First-principles data

Within r2SCAN+rVV10, P on the Bi site (P_Bi) (3-fold site) in laitakarite (Bi4Se3) (site fraction 1/16) is found to have an a-axis lattice constant of 4.234 Å, a cell parameter along the c axis of 40.74 Å, a mean dopant-site bond length (CN = 3) of 2.686 Å and a relative change in volume per atom of -1.545 %.
Within DFT (PBEsol), Co4Hf3Ge4 (Immm) is found to have an a-axis lattice constant of 3.778 Å, a unit-cell edge length b of 6.538 Å and a cell parameter along the c axis of 12.73 Å.